First-principles data

When trigonal Ca2Au2AsSb (P3m1, #156) (under biaxial strain of +3% in the (0001) plane) is calculated with LDA, the N(E) within ~0.2 eV of EF is 0.096 states/eV per atom. When tetragonal La3AuN3 (P4/mmm, #123) (+2.25% axial strain along [100] at fixed cross-section) is calculated with r²SCAN+SOC, the N(E) within ~0.2 eV of EF is 0.259 states/eV per atom, the energy relative to the unstrained structure is 5.607 meV per atom and the uniaxial normal stress (compression negative) is 4.242 GPa. We ran HSE06 on tetragonal PtPd5As (P4/mmm, #123) (under biaxial strain of +1.5% in the (001) plane) and found that its N(E) within ~0.2 eV of EF is 0.369 states/eV per atom. We ran GAM on monoclinic MoTiTe4 (P2/m, #10) (keeping the HfTiTe4 lattice) and found that its N(E) within ~0.2 eV of EF is 0.446 states/eV per atom, its near-EF spin polarization is 43.57 % and its highest spin moment of any atom is 1.993 μB. We ran vdW-DF-C09 on cubic VRh3 (Pm-3m, #221) (under biaxial strain of +0.8% in the (001) plane) (remark: doubtful: the average over energy may be far from the value at the Fermi level itself, and can even change the other way) and found that its N(E) within ~0.2 eV of EF is 0.602 states/eV per atom. We ran PBEsol on rhombohedral Ta5Al2C3 (R-3m, #166) (keeping the Ta5Ga2C3 lattice) and found that its N(E) within ~0.2 eV of EF is 0.235 states/eV per atom. When rhombohedral RuIr2AgCu4 (R-3m, #166) (keeping the RuNi2AgCu4 lattice) is calculated with PBEsol, the N(E) within ~0.2 eV of EF is 1.089 states/eV per atom. When orthorhombic PbVS3 (Cmc21, #36) (keeping the BaVS3 lattice) is calculated with r2SCAN, the N(E) within ~0.2 eV of EF is 0.191 states/eV per atom, the near-EF spin polarization is 85.29 % and the highest spin moment of any atom is 1.085 μB. When tetragonal TaNbCo4Mo2 (P-4m2, #115) (under biaxial strain of +0.5% in the (001) plane) is calculated with r2SCAN, the N(E) within ~0.2 eV of EF is 1.296 states/eV per atom, the energy relative to the unstrained structure is 0.274 meV per atom and the mean in-plane stress (negative in compression) is 0.976 GPa. When tetragonal TaPd2Cu (P4/mmm, #123) is calculated with HSE06, the N(E) within ~0.2 eV of EF is 0.369 states/eV per atom and the mean carrier speed at the Fermi energy is 7.660 10⁵ m/s. We ran r2SCAN on Co3CuAl4 (P3m1) and found that its N(E) within ~0.2 eV of EF is 0.414 states/eV per atom, its near-EF spin polarization is -27.20 % and its highest spin moment of any atom is 1.835 μB. We ran LAK on HfGa2 (Cmcm) (remark: doubtful) and found that its N(E) within ~0.2 eV of EF is 0.446 states/eV per atom. When Pd2Se3 (R-3m) (at 3 GPa) is calculated with r2SCAN, the N(E) within ~0.2 eV of EF is 0.505 states/eV per atom. We ran r2SCAN on tetragonal YAu2GaAl (P4/nmm, #129) (under biaxial strain of +0.8% in the (001) plane) and found that its N(E) within ~0.2 eV of EF is 0.433 states/eV per atom and its mean in-plane stress (negative in compression) is 0.842 GPa. We ran PBEsol on BaBiO3 (Pm-3m) (at 8 GPa) and found that its N(E) within ~0.2 eV of EF is 0.151 states/eV per atom. We ran optB88-vdW on monoclinic Mo2VS6 (C2/m, #12) and found that its N(E) within ~0.2 eV of EF is 0.354 states/eV per atom, its near-EF spin polarization is 31.09 % and its highest spin moment of any atom is 0.210 μB. When Sr2NiReO6 (I4/m) is calculated with r2SCAN, the N(E) within ~0.2 eV of EF is 0.376 states/eV per atom and the near-EF spin polarization is 97.89 %. When trigonal La3BiSe2 (P-3m1, #164) is calculated with r2SCAN, the N(E) within ~0.2 eV of EF is 0.482 states/eV per atom. We ran r2SCAN on orthorhombic SrNiO2 (Cmcm, #63) (keeping the SrZnO2 lattice) and found that its N(E) within ~0.2 eV of EF is 0.355 states/eV per atom, its near-EF spin polarization is -99.58 % and its highest spin moment of any atom is 1.530 μB. We ran r2SCAN on orthorhombic Zr3NiGe2Si2 (Pmm2, #25) and found that its N(E) within ~0.2 eV of EF is 0.351 states/eV per atom. When orthorhombic LaZr2Al (Cmcm, #63) is calculated with r2SCAN, the N(E) within ~0.2 eV of EF is 1.141 states/eV per atom. When tetragonal NiCu6Zn (P4/mmm, #123) ((001) plane strained biaxially by +1.5%, remaining dimensions unchanged) is calculated with optPBE-vdW, the N(E) within ~0.2 eV of EF is 0.375 states/eV per atom, the energy relative to the unstrained structure is 4.120 meV per atom and the mean in-plane stress (negative in compression) is 3.786 GPa. We ran SOGGA11 on monoclinic CGeSi3 (C2/m, #12) and found that its N(E) within ~0.2 eV of EF is 0.144 states/eV per atom. When Cs2NaVI6 (P-3m1) (+3% shear strain between [1-100] and [0001]) is calculated with r2SCAN (remark: doubtful: the run may have ended in a false, metastable or unconverged electronic or spin state), the N(E) within ~0.2 eV of EF is 0.545 states/eV per atom and the near-EF spin polarization is 99.96 %. We ran LDA on tetragonal Rh3Ga (I4/mmm, #139) and found that its N(E) within ~0.2 eV of EF is 0.844 states/eV per atom and its mean carrier speed at the Fermi energy is 2.227 10⁵ m/s. When tetragonal CoRuCuAl2 (P4mm, #99) (+3.6% shear deformation between [001] and [100]) is calculated with WC, the N(E) within ~0.2 eV of EF is 0.711 states/eV per atom. We ran SCAN on L12 Ag3In (+1.2% [110] uniaxial strain) and found that its N(E) within ~0.2 eV of EF is 0.283 states/eV per atom and its mean carrier speed at the Fermi energy is 12.81 10⁵ m/s. We ran WC on orthorhombic Fe5Ir (Cmmm, #65) and found that its N(E) within ~0.2 eV of EF is 0.961 states/eV per atom, its near-EF spin polarization is 21.27 % and its highest spin moment of any atom is 2.485 μB. We ran vdW-DF3-opt1 on monoclinic Ga2Sb2Se3Te3 (P2/m, #10) and found that its N(E) within ~0.2 eV of EF is 0.388 states/eV per atom. We ran AM05 on trigonal AuCu4In3 (P3m1, #156) and found that its N(E) within ~0.2 eV of EF is 0.350 states/eV per atom. When monoclinic Ta6W (C2/m, #12) (under biaxial strain of +3% in the (010) plane) is calculated with r2SCAN, the N(E) within ~0.2 eV of EF is 1.100 states/eV per atom, the energy relative to the unstrained structure is 24.33 meV per atom and the mean in-plane stress (negative in compression) is 6.977 GPa. When monoclinic SrCuF6 (C2/m, #12) (keeping the CaCuF6 lattice) is calculated with MS-PBEl, the N(E) within ~0.2 eV of EF is 0.495 states/eV per atom.